Computed values

The (100) surface of Ba2Sr6Ca (space group C2/m) (film 6.2 angstroms in thickness) was studied in DFT (LDA), where its work function φ equals 0.98 eV.

Within DFT (PBEsol), the (110) surface of TiNb (space group P4/nmm) (film 6.9 angstroms in thickness) is found to have a work function φ of 4.63 eV.

Within DFT (LDA), the (100) surface of SrAu2Zn2 (space group P4/nmm) (film 4.5 angstroms in thickness) (remark: doubtful) is found to have a work function φ of 3.57 eV.

Within r2SCAN+rVV10, the (111) surface of L12 AgCu3 (space group Pm-3m) (4.3 Å film) (remark: doubtful) is found to have a work function φ of 4.74 eV.